Simulation summary

Tl$_{2}$NpSnS$_{4}$ (space group P2/m, #10) / r2SCAN+rVV10 / b-axis electron effective mass 2.9 m0 / m$_{e}$*[001] 3.0 m0 / effective electron mass along a* 43 m0
Sr$_{3}$P$_{14}$ (space group P2$_{1}$/c, #14) / r²SCAN / effective electron mass at 12° to the a direction 0.56 m0 / electron effective mass along a direction 12° from the reciprocal axis c* 1.6 m0 / b-axis electron effective mass 2.6 m0
K3Np2PuS6 (space group C2/m) / r2SCAN+rVV10 / b-axis electron effective mass 2.1 m0 / conduction-band effective mass along a 3.9 m0 / effective electron mass along c* 42 m0
Sr10Mg5WMo4O30 (space group P-1) / r²SCAN / electron effective mass m* along a direction tilted 3° from the reciprocal axis b* 1.2 m0 / effective electron mass at 2° to the a direction 2.2 m0 / electron effective mass along a direction 2° from the reciprocal axis c* 14 m0
potassium lead tribromide (space group R3c, #161) / r2SCAN+rVV10 / electron mass m* in the basal (ab) plane 1.0 m0 / m$_{e}$*[001] 0.71 m0
Cu$_{2}$MnSnSe$_{3}$S (space group Cm, #8) / r²SCAN / electron effective mass m$_{e}$* at 2° from c 0.12 m0 / b-axis electron effective mass 0.14 m0 / m$_{e}$* at 2° from the (100) plane normal 0.17 m0
KAgPtF$_{6}$ (space group P$\bar{3}$1c, #163) / r²SCAN / electron mass m* in the basal (ab) plane 2.1 m0 / m$_{e}$*[001] 1.8 m0
wurtzite-stannite Cu$_{2}$HgSiS$_{4}$ / r²SCAN / conduction-band effective mass along a 0.19 m0 / m$_{e}$*[001] 0.21 m0 / b-axis electron effective mass 0.34 m0
Ag$_{3}$NbTe$_{2}$S$_{2}$ (space group Cmm2, #35) / r2SCAN+rVV10 / conduction-band effective mass along a 0.73 m0 / b-axis electron effective mass 1.5 m0 / m$_{e}$*[001] 1.9 m0
Ba$_{3}$ScMo$_{2}$O$_{9}$ (space group Cm, #8) / r2SCAN+U / b-axis electron effective mass 4.0 m0 / electron effective mass m$_{e}$* at 2° from c 5.1 m0 / m$_{e}$* at 2° from the (100) plane normal 22 m0
Ba$_{3}$InRh$_{2}$O$_{9}$ (space group P6$_{3}$/mmc, #194) / r²SCAN / electron mass m* in the basal (ab) plane 5.2 m0 / m$_{e}$*[001] 4.9 m0
potassium rhodium uranium selenide (K2Rh2USe6) (space group C2/m, monoclinic) / r2SCAN+rVV10 / effective electron mass at 4° to the a direction 0.95 m0 / b-axis electron effective mass 1.3 m0 / electron effective mass along a direction 4° from the reciprocal axis c* 3.9 m0
CdNiRhF$_{6}$ (space group P$\bar{3}$1c, #163) / r2SCAN+U / electron mass m* in the basal (ab) plane 4.3 m0 / m$_{e}$*[001] 3.7 m0
Na3Tl3FeO8 (space group C2/m) / r²SCAN / b-axis electron effective mass 0.34 m0 / conduction-band effective mass along a 0.44 m0 / effective electron mass along c* 0.98 m0
CaInGaF$_{6}$ (space group P312, #149) / r²SCAN / electron mass m* in the basal (ab) plane 0.73 m0 / m$_{e}$*[001] 0.56 m0
Mg2HfSnN4 (space group P2/m) / r²SCAN / conduction-band effective mass along a 0.22 m0 / b-axis electron effective mass 0.52 m0 / effective electron mass along c* 2.0 m0
CsCeS$_{2}$F (space group P2$_{1}$/m, #11) / r2SCAN+rVV10 / b-axis electron effective mass 43 m0
USbSe$_{4}$ (space group C2/m, #12) / r2SCAN+rVV10 / b-axis electron effective mass 3.2 m0 / electron effective mass along a direction 24° from the reciprocal axis c* 5.5 m0 / electron mass 5° off the [10$\bar{1}$] direction 24 m0
TlPO4 (space group Cmcm) / r²SCAN / m$_{e}$*[001] 0.32 m0 / b-axis electron effective mass 0.34 m0 / conduction-band effective mass along a 0.36 m0
CsHS$_{3}$ (space group P2$_{1}$, #4) / r2SCAN+rVV10 / electron effective mass along a direction 9° from the reciprocal axis c* 0.93 m0 / b-axis electron effective mass 1.2 m0 / effective electron mass at 9° to the a direction 1.5 m0
Cs$_{4}$MnAs$_{2}$S$_{8}$ (space group P$\bar{1}$, #2) / r2SCAN+rVV10 / electron mass 17° off the [101] direction 1.7 m0 / electron effective mass m* along a direction tilted 16° from the reciprocal axis b* 7.3 m0 / effective electron mass at 22° to the a direction 9.4 m0
elemental silicon (space group Imma, #74) / r²SCAN / conduction-band effective mass along a 0.27 m0 / b-axis electron effective mass 0.35 m0 / m$_{e}$*[001] 0.36 m0; vs expt.: Si (phase not stated): electron mass 0.19 m_e (smallest effective mass)
BaMg(SeO$_{4}$)$_{2}$ (space group R$\bar{3}$, #148) / r²SCAN / electron mass m* in the basal (ab) plane 0.53 m0 / m$_{e}$*[001] 0.65 m0
BaHo2ZnO5 (space group Pnma) / r²SCAN / b-axis electron effective mass 0.69 m0 / m$_{e}$*[001] 0.91 m0 / conduction-band effective mass along a 1.6 m0